Crystal & System & Theory & Remark & Transition level above valence band of orthorhombic HfO2 (+1/0) [eV] & Transition level above valence band of orthorhombic HfO2 (0/-1) [eV] \\
\hline
an O vacancy with added H near the interface of orthorhombic HfO2(100) on amorphous SiO2 & 0.7 Å into the orthorhombic HfO2 from interface 1 & HISS & one site in one model; a metastable level in HSE06; the same calculation in HSE06 missed its lab check & 6.37 & 6.22 \\